Simulation summary

| crystal | symmetry | case | functional | valence band maximum below the vacuum level [eV] |
|---|---|---|---|---|
| GaAl4Sb5 | R3m | (11-20) surface | r²SCAN+rVV10 | 5.01 |
| ScSbO4 | P21/c | (11-1) surface | DFT (r2SCAN) | 7.77 |
| trigonal lead niobate (PbNb2O6) | P-3, trigonal | (0001) slab | DFT (r2SCAN) | 5.76 |
| gamma-tellurium(IV) oxide(110) surface | - | - | DFT (r2SCAN) | 6.34 |
| orthorhombic zinc(II) iodide (ZnI2) | Ibam, orthorhombic | (010) slab | r²SCAN+rVV10 | 6.51 |
| orthorhombic ordered SiTe0.5S1.5(011) surface | P222_1, orthorhombic | - | r²SCAN+rVV10 | 5.41 |
| cubic Ge3P4(100) surface | P-43m, cubic | - | DFT (r2SCAN) | 5.20 |
| orthorhombic potassium aurate(III) (KAuO2) | Pmmm, orthorhombic | (100) slab | DFT (r2SCAN) | 3.01 |
| Ba2AuP | Fm-3m | (111) surface | r²SCAN+rVV10 | 3.16 |
| orthorhombic sodium iodate (NaIO3) | Pnma, orthorhombic | (110) slab | DFT (r2SCAN) | 6.63 |
| monoclinic Mg2HgZnSb4(010) surface | Pc, monoclinic | - | DFT (r2SCAN) | 4.80 |
| orthorhombic BeB2CN4(010) surface | Pmn2_1, orthorhombic | - | DFT (r2SCAN) | 5.99 |
| monoclinic KLaP2S6(100) surface | P2_1/c, monoclinic | - | r²SCAN+rVV10 | 5.81 |
| orthorhombic Ca3OsN3(010) surface | Cmcm, orthorhombic | - | DFT (r2SCAN) | 3.47 |
| tetragonal ordered Cd0.5Zn0.5S(102) surface | I-42d, tetragonal | - | r²SCAN+rVV10 | 6.28 |
| rhombohedral Cr4Al(10-14) surface | R-3m, rhombohedral | - | DFT (r2SCAN) | 3.83 |
| stolzite (lead tungsten oxide) | - | (101) slab | DFT (r2SCAN) | 6.24 |
| CdZnAl4O8 | F-43m | (100) surface | DFT (r2SCAN) | 5.92 |
| cubic BiNi2O4(311) surface | Fd-3m, cubic | - | DFT (r2SCAN) | 4.75 |
| tetragonal MgHgCd2S4(102) surface | I-42m, tetragonal | - | r²SCAN+rVV10 | 6.27 |
| TlBa2NbO6 | R-3 | (10-14) surface | DFT (r2SCAN) | 6.01 |
| perovskite BaZrS3 | Pnma | (100) surface | r²SCAN+rVV10 | 6.18 |
| monoclinic PbCu2O2(11-2) surface | C2/c, monoclinic | - | r²SCAN+U | 4.77 |
| monoclinic BiV3O9(20-1) surface | C2/m, monoclinic | - | r²SCAN+rVV10 | 8.18 |